DFT results

Formula & Symmetry & Case & Theory & Volume per atom [Å³ per atom] \\
\hline
half-Heusler TiCoSb & - & ε_[110] = -1.2%, uniaxial & DFT (r2SCAN) & 17 \\
Si$_{4}$CGe$_{3}$ & Amm2, No. 38 & ε_[010] = +1%, uniaxial & MACE-MPA-0 (machine-learned potential) & 19 \\